First-principles data

SevenNet-l3i5 (machine-learned potential) predicts that rhombohedral SrAl2SnO6 (R3, No. 146) has an elastic constant C44 of 65.30 GPa, a max. Γ phonon freq. (computed cell) of 723.2 cm^-1, a VRH Poisson's ratio of 0.259, an isotropic aggregate VP of 6.821 km s⁻¹, a polycrystalline shear wave velocity of 3.889 km s⁻¹ and a θD from the mean sound velocity of 578.1 K.

GGA-PBEsol predicts that tetragonal zircon BiVO4 has an elastic constant C44 of 35.39 GPa, a VRH Poisson's ratio of 0.362, an isotropic aggregate VP of 5.226 km s⁻¹, a polycrystalline shear wave velocity of 2.430 km s⁻¹ and a θD from the mean sound velocity of 336.1 K.

PET-OMat-S (machine-learned potential) predicts that hexagonal Sc3NiGa3Si2 (P-62m, No. 189) has an elastic constant C44 of 76.13 GPa, a VRH Poisson's ratio of 0.257, an isotropic aggregate VP of 5.767 km s⁻¹, a polycrystalline shear wave velocity of 3.297 km s⁻¹ and a θD from the mean sound velocity of 427.7 K.

GGA-PBEsol gives trigonal In4Al2PN5 (P3m1, No. 156) an elastic constant C44 of 42.78 GPa, a VRH Poisson's ratio of 0.320, a Vickers hardness predicted by an empirical model of 7.994 GPa, an isotropic aggregate VP of 5.952 km s⁻¹, a polycrystalline shear wave velocity of 3.064 km s⁻¹ and a θD from the mean sound velocity of 413.5 K.

PET-MAD-S 1.6 (machine-learned potential) predicts that tetragonal CaAuMgSi2 (I-4m2, No. 119) has an elastic constant C44 of 45.82 GPa, a VRH Poisson's ratio of 0.260, an isotropic aggregate VP of 4.917 km s⁻¹, a polycrystalline shear wave velocity of 2.799 km s⁻¹ and a θD from the mean sound velocity of 344.6 K.

PET-OMAD-S (machine-learned potential) gives chalcopyrite CuBTe2 an elastic constant C44 of 53.45 GPa, a VRH Poisson's ratio of 0.277, an isotropic aggregate VP of 4.543 km s⁻¹, a polycrystalline shear wave velocity of 2.523 km s⁻¹ and a θD from the mean sound velocity of 301.8 K.

PET-OMat-S (machine-learned potential) gives trigonal PbGe2Si5 (P3m1, No. 156) an elastic constant C44 of 23.43 GPa, a VRH Poisson's ratio of 0.310, an isotropic aggregate VP of 4.779 km s⁻¹, a polycrystalline shear wave velocity of 2.509 km s⁻¹ and a θD from the mean sound velocity of 292.1 K.

PET-OMAD-S (machine-learned potential) predicts that Cs2GaCl5 (I4mm) has an elastic constant C44 of 7.33 GPa, a VRH Poisson's ratio of 0.301, an isotropic aggregate VP of 2.337 km s⁻¹, a polycrystalline shear wave velocity of 1.247 km s⁻¹ and a θD from the mean sound velocity of 128.9 K.

PET-OMAD-S (machine-learned potential) predicts that trigonal NaIrS2 (P-3m1, No. 164) has an elastic constant C44 of 24.78 GPa, a VRH Poisson's ratio of 0.278, an isotropic aggregate VP of 4.388 km s⁻¹, a polycrystalline shear wave velocity of 2.432 km s⁻¹ and a θD from the mean sound velocity of 309.0 K.

PET-MAD-S 1.6 (machine-learned potential) gives tetragonal Zr2AgAl (I4/mmm, No. 139) an elastic constant C44 of 81.42 GPa, a VRH Poisson's ratio of 0.324, an isotropic aggregate VP of 4.836 km s⁻¹, a polycrystalline shear wave velocity of 2.469 km s⁻¹ and a θD from the mean sound velocity of 306.4 K.

MACE-MPA-0 (machine-learned potential) predicts that trigonal ordered W0.25Mo0.75N (P-3m1, No. 164) has an elastic constant C44 of 202.8 GPa, a VRH Poisson's ratio of 0.287, an isotropic aggregate VP of 8.127 km s⁻¹, a polycrystalline shear wave velocity of 4.440 km s⁻¹ and a θD from the mean sound velocity of 685.8 K.

GGA-PBEsol gives tetragonal TaNbAgNi (P4mm, No. 99) an elastic constant C44 of 71.99 GPa, an unscreened plasma energy averaged over polarisation directions of 3.567 eV, a bare in-plane plasma frequency ωp,ab of 3.797 eV, a c-axis Drude plasma frequency of 3.055 eV, a ⟨ρλ⟩ (orientational average) of 13.66 10⁻¹⁶ Ω m² and an ab-plane ρ × λ of 12.38 10⁻¹⁶ Ω m².

MACE-MPA-0 (machine-learned potential) predicts that hexagonal Hf3Co2In3 (P-62m, No. 189) has an elastic constant C44 of 66.15 GPa, a VRH Poisson's ratio of 0.298, an isotropic aggregate VP of 4.206 km s⁻¹, a polycrystalline shear wave velocity of 2.258 km s⁻¹ and a θD from the mean sound velocity of 283.8 K.

GGA-PBEsol gives tetragonal In4P2AsSb (P-4m2, No. 115) an elastic constant C44 of 33.65 GPa, a VRH Poisson's ratio of 0.301, a Vickers hardness predicted by an empirical model of 3.908 GPa, an isotropic aggregate VP of 4.151 km s⁻¹, a polycrystalline shear wave velocity of 2.215 km s⁻¹ and a θD from the mean sound velocity of 241.9 K.

PET-OMat-S (machine-learned potential) gives V3ZnCu (I4mm) an elastic constant C44 of 48.83 GPa, a VRH Poisson's ratio of 0.335, an isotropic aggregate VP of 5.600 km s⁻¹, a polycrystalline shear wave velocity of 2.788 km s⁻¹ and a θD from the mean sound velocity of 392.5 K.

GGA-PBEsol predicts that cubic TaWTiRu (F-43m, No. 216) has an elastic constant C44 of 72.96 GPa, a VRH Poisson's ratio of 0.347, an isotropic aggregate VP of 5.086 km s⁻¹, a polycrystalline shear wave velocity of 2.462 km s⁻¹ and a θD from the mean sound velocity of 331.9 K.

MACE-MPA-0 (machine-learned potential) predicts that trigonal Sn11C (P3m1, No. 156) has an elastic constant C44 of 11.10 GPa, a VRH Poisson's ratio of 0.371, a Vickers hardness predicted by an empirical model of 1.736 GPa, an isotropic aggregate VP of 3.171 km s⁻¹, a polycrystalline shear wave velocity of 1.436 km s⁻¹ and a θD from the mean sound velocity of 150.7 K.

PET-OMat-S (machine-learned potential) gives rhombohedral NiHgF6 (R-3, No. 148) an elastic constant C44 of 16.22 GPa, a VRH Poisson's ratio of 0.379, an isotropic aggregate VP of 2.473 km s⁻¹, a polycrystalline shear wave velocity of 1.092 km s⁻¹ and a θD from the mean sound velocity of 153.7 K.

PET-MAD-S 1.6 (machine-learned potential) predicts that hexagonal ScPtGa (P-62m, No. 189) has an elastic constant C44 of 64.58 GPa, a VRH Poisson's ratio of 0.342, an isotropic aggregate VP of 4.186 km s⁻¹, a polycrystalline shear wave velocity of 2.052 km s⁻¹ and a θD from the mean sound velocity of 265.7 K.

HSE06 hybrid DFT predicts that tetragonal In2B2P3As (P-4m2, No. 115) has an elastic constant C44 of 41.06 GPa, a VRH Poisson's ratio of 0.289, a Vickers hardness predicted by an empirical model of 7.360 GPa, an isotropic aggregate VP of 5.875 km s⁻¹, a polycrystalline shear wave velocity of 3.198 km s⁻¹ and a θD from the mean sound velocity of 403.4 K.

PET-MAD-S 1.6 (machine-learned potential) gives tetragonal MgAl2SnAs4 (I-42m, No. 121) an elastic constant C44 of 39.94 GPa, a max. Γ phonon freq. (computed cell) of 350.0 cm^-1, a VRH Poisson's ratio of 0.285, an isotropic aggregate VP of 4.918 km s⁻¹, a polycrystalline shear wave velocity of 2.697 km s⁻¹ and a θD from the mean sound velocity of 305.2 K.

MACE-MPA-0 (machine-learned potential) gives tetragonal Sc2NiGa (P4/mmm, No. 123) an elastic constant C44 of 50.52 GPa, a VRH Poisson's ratio of 0.286, an isotropic aggregate VP of 5.186 km s⁻¹, a polycrystalline shear wave velocity of 2.838 km s⁻¹ and a θD from the mean sound velocity of 363.6 K.

PET-OMAD-S (machine-learned potential) predicts that tetragonal InMg5 (P4/mmm, No. 123) has an elastic constant C44 of 18.53 GPa, a VRH Poisson's ratio of 0.311, an isotropic aggregate VP of 4.668 km s⁻¹, a polycrystalline shear wave velocity of 2.446 km s⁻¹ and a θD from the mean sound velocity of 288.3 K.

MACE-MPA-0 (machine-learned potential) predicts that NaLi2YSb2 (P-3m1) has an elastic constant C44 of 32.84 GPa, a VRH Poisson's ratio of 0.195, an isotropic aggregate VP of 4.268 km s⁻¹, a polycrystalline shear wave velocity of 2.627 km s⁻¹ and a θD from the mean sound velocity of 303.8 K.

BEEF-vdW predicts that hexagonal Rb2CdZnAs2 (P-6m2, No. 187) has an elastic constant C44 of 11.28 GPa, a VRH Poisson's ratio of 0.236, an isotropic aggregate VP of 3.288 km s⁻¹, a polycrystalline shear wave velocity of 1.934 km s⁻¹ and a θD from the mean sound velocity of 199.1 K.

PET-OMAD-S (machine-learned potential) gives trigonal CsTl2I3 (P-3m1, No. 164) an elastic constant C44 of 11.42 GPa, a VRH Poisson's ratio of 0.334, an isotropic aggregate VP of 1.949 km s⁻¹, a polycrystalline shear wave velocity of 0.973 km s⁻¹ and a θD from the mean sound velocity of 91.42 K.

MACE-MPA-0 (machine-learned potential) gives tetragonal Rb5AgO2Te (P4/mmm, No. 123) an elastic constant C44 of 5.76 GPa, a VRH Poisson's ratio of 0.307, an isotropic aggregate VP of 2.928 km s⁻¹, a polycrystalline shear wave velocity of 1.545 km s⁻¹ and a θD from the mean sound velocity of 157.5 K.

MACE-MPA-0 (machine-learned potential) predicts that BaPt2Cu4 (I4/mmm) has an elastic constant C44 of 23.74 GPa, a VRH Poisson's ratio of 0.353, an isotropic aggregate VP of 3.663 km s⁻¹, a polycrystalline shear wave velocity of 1.748 km s⁻¹ and a θD from the mean sound velocity of 227.9 K.

MACE-MPA-0 (machine-learned potential) predicts that tetragonal CsNaMg2As2 (P4mm, No. 99) has an elastic constant C44 of 8.57 GPa, a VRH Poisson's ratio of 0.246, an isotropic aggregate VP of 3.402 km s⁻¹, a polycrystalline shear wave velocity of 1.975 km s⁻¹ and a θD from the mean sound velocity of 208.9 K.

PET-OMAD-S (machine-learned potential) predicts that ScZrP2 (R-3m) has an elastic constant C44 of 100.2 GPa, a VRH Poisson's ratio of 0.271, an isotropic aggregate VP of 6.709 km s⁻¹, a polycrystalline shear wave velocity of 3.762 km s⁻¹ and a θD from the mean sound velocity of 476.5 K.

DFT-LDA predicts that trigonal Tl2Ga2STe3 (P3m1, No. 156) has an elastic constant C44 of 8.82 GPa and a VRH Poisson's ratio of 0.285.

GGA-PBEsol gives cubic Ag3VTe4 (P-43m, No. 215) an elastic constant C44 of 6.69 GPa, a VRH Poisson's ratio of 0.324, an isotropic aggregate VP of 2.357 km s⁻¹, a polycrystalline shear wave velocity of 1.204 km s⁻¹ and a θD from the mean sound velocity of 128.0 K.